DFT results

Q: What does r2SCAN give for a Ga atom (bonded to 5 O; 2.42 Å from the defect) at interstitial H (charge -1; as H on metal; nearest metals In at 1.7 Å, Ga at 2.4 Å, In at 2.6 Å, In at 3.1 Å and In at 3.2 Å) in InGaZnO₄ (amorphous) (remark: such values missed their lab check; a learned potential made the glass; usually not the lowest form at this charge)?
A: The C_Q(⁷¹Ga) is 18.5 MHz and the asymmetry parameter η of the electric field gradient tensor is 0.47.

Q: What does HSE06 on r²SCAN geometries give for a Ga atom (bonded to 4 O; 2.89 Å from the defect) at interstitial H (charge -1; as a hydroxyl; nearest metals Zn at 2.5 Å, Zn at 2.6 Å, Ga at 2.9 Å, In at 3.4 Å and Ga at 3.5 Å) in a-In–Ga–Zn–O with cation ratio In:Ga:Zn = 1:1:2 (remark: such values missed their lab check; a learned potential made the glass; metals trap two of the electrons, and in HSE06 such forms are almost never as stable as charge +1; the sign means little, as η is near 1)?
A: The C_Q(⁷¹Ga) is 17.2 MHz.